r2SCAN meta-GGA gives the (11-20) surface of TiTaCN (space group No. 160) (4.6 Å film) a work function φ of 3.82 eV.
DFT-LDA gives the (10-10) surface of NbC (niobium carbide) (space group No. 194) (9.6 Å film) a work function φ of 3.99 eV. When NbC (Fm-3m) is measured, the work function is 4.02 eV (298 K).
DFT-LDA gives the (010) surface of HfWO4 (space group No. 65) (13.9 Å film) a work function φ of 3.68 eV.
DFT-LDA predicts that the (001) surface of Mg2LaNi (space group No. 63) (12.4 Å film) has a work function φ of 3.41 eV.
PBE+D3(BJ) predicts that a nanosheet of Cd2PCl (space group No. 156) (1 layer) (remark: doubtful) has a work function φ of 4.52 eV.
DFT (PBE) predicts that the (10-10) surface of Hf2ZrC3 (space group No. 164) (8.6 Å film) has a work function φ of 3.88 eV.
rev-vdW-DF2 gives the (11-20) surface of AlB2-type molybdenum diboride (13.6 Å film) a work function φ of 5.45 eV.
DFT (PBEsol) predicts that the (010) surface of Fe3PtPdNi (space group Amm2) (7.4 Å film) has a work function φ of 4.82 eV.
r2SCAN meta-GGA predicts that the (010) surface of TaNbAs4 (space group No. 8) (5.1 Å film) has a work function φ of 4.49 eV.
DFT (PBEsol) gives the (100) surface of YSc2In2N5 (space group No. 12) (4.7 Å film) a work function φ of 5.00 eV.
DFT (PBE) gives the (0001) surface of HfNi3 (space group No. 194) (6.4 Å film) a work function φ of 4.74 eV.
DFT (PBE) predicts that the (111) surface of fluorite-type CoSi2 (space group Fm-3m) (9.2 Å film) has a work function φ of 5.20 eV. In the lab, CoSi2 (Fm-3m) shows a work function of 4.62 eV (polycrystal).